bare Ir(111) slab, surface Ir atom (bonded to 9 Ir, and to Mo of the adsorbate; 0.1 Å above the adsorbate-free surface's top heavy atom) beside reacted MoOCl4 (split into Cl3MoO (on Ir) and Cl (on Ir)), adsorbed at a surface density of 0.98 × 10¹⁴ per cm²
functional: RPBE ΔSCF on r²SCAN+rVV10 geometries
remark: its lab check passed, but had no case like this; other products may be lower
E$_{B}$(Ir 4f7/2) (E$_{F}$ = 0, calibrated to one experimental line): 60.68 eV
Ir 4f7/2 relative binding energy (substrate line set to zero): -0.13 eV